Calculated properties

| Crystal | Case | Functional | Remark | Transition level above valence band of Si0.75Ge0.25 (-1/-2) [eV] |
|---|---|---|---|---|
| a Ge vacancy near the interface of SiO2 on Si0.75Ge0.25(110) strained to Si | 2.8 Å into the Si0.75Ge0.25 from interface 1, at a site bonded to 4 Si | HISS | one site in one model; one charge is only metastable; a nearby site is lower; a lower state of another sort isn't counted; the same calculation in HSE06 missed its lab check | 1.22 |